DFT results

Q: What does r²SCAN give for Al segregated at the Σ3 (112)[1-10] symmetric tilt grain boundary in fcc Rh (minimum-energy interstitial configuration, one solute per 0.71 nm²) (remark: this method missed its lab check)?
A: The segregation energy from a substitutional site in bulk Rh (negative if bound) is 1.48 eV.